Crystal; Symmetry; System; Theory; Remark; Result
Ir(acac)(CO)2 adsorbed on Ir(111) precovered with 2.5 acac per nm²; -; 1.61 nm² cell, acac: acetylacetonate; rev-vdW-DF2; -; "net Bader charge on the adsorbate -0.47 e; work function change on adsorption -0.38 eV; highest harmonic wavenumber of the adsorbate 3099 cm-1"
amorphous In-Ga-Zn oxide (In:Ga:Zn = 5:1:3); -; "Zn atom (bonded to 4 O; 3.53 Å from the defect) at an O vacancy holding one H (charge +1; as H on metal; the missing O was bonded to 1 Ga and 2 Zn; nearest metals Ga at 1.9 Å, Zn at 2.0 Å, Zn at 2.3 Å, In at 3.0 Å and Ga at 3.4 Å)"; LAK on r2SCAN geometries; "such values missed their lab check; a learned potential made the glass"; quadrupole coupling C_Q of ⁶⁷Zn 41.0 MHz
a-InGaZnO (In:Ga:Zn = 1:3:6); -; "Zn atom (bonded to 5 O; 3.73 Å from the defect) at an O vacancy holding two H (charge 0; as two H on metals; the missing O was bonded to 1 In, 1 Ga and 2 Zn; nearest metals Ga at 1.8 Å, Zn at 1.8 Å, Zn at 2.5 Å, In at 2.9 Å and Zn at 3.5 Å)"; r2SCAN meta-GGA; "not checked against measurements; a learned potential made the glass; includes a lasting rearrangement of the glass; with the core hole its sign may differ"; "initial-state Zn 1s binding-energy shift (relative to its element's mean in the defect-free film) 0.05 eV; initial-state Zn 1s binding-energy shift (relative to the same atom without the defect) 0.14 eV"
gas-phase reaction Ti(N(CH3)2)4 + Si(OH)(NH2)3 → Ti(OSi(NH2)3)(N(CH3)2)3 + HN(CH3)2; -; "second reactant: a molecular model of a silanol on nitride; surface modeled: silicon nitride"; transition-state theory with Eckart tunneling on ωB97M-V//ωB97X-D3(BJ); "not checked against measurements; overstated, as the saddle lies below the reactants"; "log10 of the reaction probability per collision (100 °C, high-pressure limit) -5.2; log10 of the reaction probability per collision (200 °C, high-pressure limit) -5.7; log10 of the reaction probability per collision (300 °C, high-pressure limit) -6.0; log10 of the reaction probability per collision (400 °C, high-pressure limit) -6.2"
C(CHC)CHCHCHCHCH ring adsorbed on Ru(10-15); -; -; RPBE//rev-vdW-DF2; the same calculation in rev-vdW-DF2 missed its lab check; formation energy (against CH4(g) and H2(g)) 8.77 eV
nitrogen incorporated in place of oxygen in an amorphous In-Zn-O network (In-to-Zn ratio of 1 to 3); -; -; DD-PBE0; "a learned potential made the glass; not checked against measurements, and a related check on crystals missed; a single hole may be bound too weakly"; "standard deviation over sites of the transition level (+1/0) 0.41 eV; standard deviation over sites of the transition level (0/-1) 0.29 eV; standard deviation over sites of the transition level above valence band (+1/0) 0.43 eV; standard deviation over sites of the transition level above valence band (0/-1) 0.30 eV"
CaNi2Ge2; I4/mmm, #139; -; r2SCAN+SOC; not checked against measurements; "ballistic conductance per area (across the (001) plane) 0.628 ×10¹⁵ S/m²; ballistic conductance per area (across the (100) plane) 0.794 ×10¹⁵ S/m²; ballistic conductance per area (across the (110) plane) 0.771 ×10¹⁵ S/m²; ballistic conductance per area (across the (101) plane) 0.797 ×10¹⁵ S/m²; ballistic conductance per area (across the (111) plane) 0.782 ×10¹⁵ S/m²; ballistic conductance per area (mean over all planes) 0.762 ×10¹⁵ S/m²"
gas-phase reaction Ti(NMe2)3(acac) → Ti(NMe2)3 + acac; -; acac: acetylacetonato; a collision-limit estimate on r2SCAN-D4//PBE0-D3(BJ); not checked against measurements; "log10 of an upper bound on the high-pressure rate constant in s⁻¹ (200 °C) -27.4; log10 of an upper bound on the high-pressure rate constant in s⁻¹ (300 °C) -19.0; log10 of an upper bound on the high-pressure rate constant in s⁻¹ (400 °C) -13.0"